Computed values

According to DFT (LDA), Ni4GeSi3 in Pm (+1.5% uniaxial strain along [001]) has a calculated band gap of 0.0 eV. At the GW (G0W0 from PBE) level, ordered Ga0.5Al0.5N in P3m1 (+2.25% biaxial strain parallel to (0001)) shows a calculated smallest direct gap of 3.540 eV. At the PET-MAD-S 1.6 (machine-learned potential) level, the mercury zinc tin phosphide HgZn2Sn3P6 in P-4m2 (+2% biaxial strain parallel to (110), zero out-of-plane strain) shows an energy relative to the unstrained cell of 8.129 meV/atom and a mean in-plane stress, positive in tension of 2.693 GPa. According to DFT (PBEsol), Sr2ZnTeO6 in C2/m (+0.75% biaxial strain parallel to (001)) has a volume of 13 Å³/atom.